Compound	Space group	System	Method	Remark	Result
disordered RuO2 on Ru(0001) with an OH density of 3.8 nm⁻² (ruthenium native-oxide model)	-	HfCl4 adsorbed on a full inhibitor layer of (dimethylamino)trimethylsilane (bound by SiMe3(NMe2) + H* → SiC3H9* + C2H7N; 2.5 per nm²), slab cell with a surface area of 1.57 nm²	transition-state theory on optB88-vdW//r2SCAN+rVV10	not checked against measurements; its electronic state is in doubt; one patch of a glass that a learned potential made; with estimated vibrations	log10[k_des,mol (s⁻¹)] at 150 °C 11.4; log10[k_des,mol (s⁻¹)] at 250 °C 12.4; log10[k_des,mol (s⁻¹)] at 350 °C 13.0
substitutional Zn on the Al site at the Σ3 (112)[1-10] symmetric tilt grain boundary of CsCl-type RuAl	-	1 solute atom per 0.87 nm²	GGA-PBEsol	not checked against measurements	solute segregation energy to the energetically preferred site from a substitutional site in bulk RuAl (negative if bound) -0.28 eV
sphalerite-type AlN with Mg and Sn occupying 12.5% and 12.5% of the cation sublattice, respectively	-	relaxed lattice parameters and positions (zero stress), one Al36Mg6Sn6N48 SQS, no configurational averaging	r2SCAN+rVV10	-	effective coordination number of N 3.9; mean bond distance of N to its bonded neighbours 1.926 Å
hexafluorobutadiene adsorbed on amorphous SiO2 with 4.1 Si-CH3 per nm²	-	molecular adsorption, coverage 0.69 nm⁻²	r2SCAN+rVV10	one small patch, and a learned potential made the glass; at best metastable, as a reacted form is lower in r2SCAN+rVV10	deformation energy of the surface 0.04 eV; adsorbate distortion energy 0.10 eV; adsorbate-surface interaction energy relative to the deformed fragments -0.78 eV; nonlocal dispersion component of E_ads -0.53 eV
CH3C(CH)C(CH)CH3* + O* -> CH3C(C)C(CH)CH3* + OH* on Ru (10-11)	-	-	harmonic transition-state theory on optB88-vdW//rev-vdW-DF2	the same calculation in rev-vdW-DF2 missed its lab check on barriers	log10 of the forward rate constant in s⁻¹ at 200 °C, per site at unit coverages 1.2; log10 of the forward rate constant in s⁻¹ at 300 °C, per site at unit coverages 3.3; log10 of the forward rate constant in s⁻¹ at 400 °C, per site at unit coverages 4.9; base-10 logarithm of the per-site reverse rate constant in s⁻¹ at 300 °C and unit coverages 2.7
aqueous-phase reaction of NH3 with Si(OH)3-SiH3 (Si cluster model) that breaks the Si-Si bond	-	3 additional explicit water molecules, 1 M etchant, associative mechanism	DLPNO-CCSD(T)/CBS//B3LYP-D4 plus ωB97M-V/SMD solvation	this method missed its lab check	free energy of activation ΔG_act (25 °C, max. rise from reactants or any prior minimum) 107.5 kJ mol⁻¹; base-10 logarithm of the per-bond Eyring rate in s⁻¹ at 25 °C and an etchant concentration of 1 mol L⁻¹ -6.0
NH2 adsorbed on bare Ti(0001)	-	coverage 0.84 per nm², intact	r2SCAN+rVV10	the slab's magnetism is unchecked; the slab's magnetism is probably much exaggerated; at best metastable, as a reacted form is lower in r2SCAN+rVV10	adsorbate-induced work function change -0.31 eV; absolute value of the Hirshfeld magnetic moment on the adsorbate 0.17 μ_B
columbium	#229	aluminum substitutional	PBEsol on r2SCAN geometries	not checked against measurements	E_sol(Al) vs. bulk Al -0.67 eV
dissociation of an isolated NbO2 molecule into NbO and O⁻ upon capture of a free electron	-	-	ωB97M-V//ωB97X-D3(BJ)	not checked against measurements; unsure, as CCSD(T) disagrees	reaction threshold energy from thermochemistry at 0 K 4.90 eV
protolytic elimination of C2H6 from Ga(C2H5)3 + N2H4 to form Ga(NH2NH)(C2H5)2 in the gas phase	-	-	transition-state theory with Eckart tunneling on PBE0-D3(BJ)//ωB97X-D3(BJ)	the same calculation in ωB97M-V missed its lab check on rates	decadic logarithm of the reaction rate constant in cm³ per molecule per second at 100 °C in the high-pressure limit -21.3; decadic logarithm of the reaction rate constant in cm³ per molecule per second at 200 °C in the high-pressure limit -20.0; decadic logarithm of the reaction rate constant in cm³ per molecule per second at 300 °C in the high-pressure limit -19.0; decadic logarithm of the reaction rate constant in cm³ per molecule per second at 400 °C in the high-pressure limit -18.3
the reaction CH2CCHC* + O* → CHCCHC* + OH* on Ir(111)	-	-	r2SCAN+rVV10//rev-vdW-DF2	not checked against measurements	energy change of the surface reaction, each species adsorbed on its own 0.41 eV
amorphous-phase In2O3	-	In atom (bonded to 5 O; 3.59 Å from the defect) at an O vacancy (charge +2; the missing O was bonded to 4 In; nearest metals In at 2.2 Å, In at 2.3 Å, In at 2.3 Å, In at 2.7 Å and In at 3.6 Å)	r²SCAN	such values missed their lab check, which had only other elements; a learned potential made the glass; includes a lasting rearrangement of the glass	¹¹⁵In quadrupolar coupling constant C_Q -198 MHz; electric-field-gradient (EFG) asymmetry η 0.32